Computed values

CuNi<sub>3</sub> (I4/mmm, no. 139) by hybrid DFT (HSE06) (remark: doubtful: it includes the strain energy of another functional's geometry) → formation enthalpy 0.07 eV/atom
HgMg2Te3 (Imm2) by AM05 → atomic volume 34.9 Å³ per atom
CrPt<sub>6</sub>Y (P4/mmm, no. 123) by DFT (PBEsol) → average DOS within approximately ±0.2 eV of the Fermi level 1.118 states/eV per atom, spin polarization near the Fermi level 49.94 %, largest on-site spin moment 2.638 Bohr magnetons, orbital moment m<sub>orb</sub> of the most strongly magnetic element 0.137 Bohr magnetons, Hill-averaged shear modulus G<sub>H</sub> 83.45 GPa, VRH Young's modulus 222.4 GPa
LuNaO<sub>2</sub> (I4<sub>1</sub>/amd, no. 141) by hybrid DFT (HSE06) → computed minimum vertical band gap 5.741 eV
LuO<sub>9</sub>Ta<sub>3</sub> (Pnma, no. 62) by hybrid DFT (HSE06) → computed minimum vertical band gap 4.282 eV
Ca<sub>4</sub>Mn<sub>3</sub>Zn (Pmm2, no. 25), at 1.5 GPa by DFT (r2SCAN) → average DOS within approximately ±0.2 eV of the Fermi level 0.823 states/eV per atom, spin polarization near the Fermi level -28.99 %, largest on-site spin moment 4.087 Bohr magnetons
FeTe (iron telluride) (Fm-3m, no. 225) by AM05 (remark: not the ground state) → average DOS within approximately ±0.2 eV of the Fermi level 2.156 states/eV per atom, average v<sub>F</sub> 2.213 10⁵ m/s, spin polarization near the Fermi level -74.58 %, largest on-site spin moment 2.387 Bohr magnetons; vs lab value: FeTe (P4/nmm): ordered moment 2.3 μB (for Fe, approximate)
CAl4F6O (R3m) by HSEsol → computed minimum vertical band gap 3.502 eV, m<sub>h</sub>* (harmonic average over directions) 1.010 m_0
CGe<sub>4</sub>Sn (Cm, no. 8), -1.5% uniaxial strain along [001], other dimensions held by hybrid DFT (HSE06) → average DOS within approximately ±0.2 eV of the Fermi level 0.060 states/eV per atom
CsK<sub>2</sub>Pt<sub>2</sub>RbTe<sub>4</sub> (C2, no. 5), +1% biaxial strain in the (010) plane by DFT (PBEsol) → total energy per atom referenced to zero strain 1.392 meV per atom, mean in-plane stress (negative in compression) 0.652 GPa
Br<sub>4</sub>GeRb<sub>2</sub> (I4/mmm, no. 139) by WC → atomic volume 36.2 Å³ per atom
C<sub>18</sub>H<sub>4</sub>F<sub>4</sub>N<sub>4</sub>S<sub>4</sub> (P-1, no. 2), at 4.5 GPa by DFT-LDA → CBM effective mass 1.45 m_0
C<sub>2</sub>Cr<sub>3</sub>HfN<sub>2</sub> (C2/m, no. 12) by rMS-RPBEl → computed energy band gap 0.00 eV
BaSr₃SeTe₃ (No. 38) by mTASK (remark: doubtful) → CBM effective mass 0.38 m_0
SnTe<sub>4</sub>Ti (Cmc2<sub>1</sub>, no. 36) by hybrid DFT (HSE06) → computed energy band gap 0.57 eV
GaIr<sub>4</sub>Ni<sub>3</sub> (I4/mmm, no. 139) by MACE-MPA-0 (machine-learned potential) → lowest ω<sub>opt</sub>(Γ) (< 0 if imaginary) 77.00 1/cm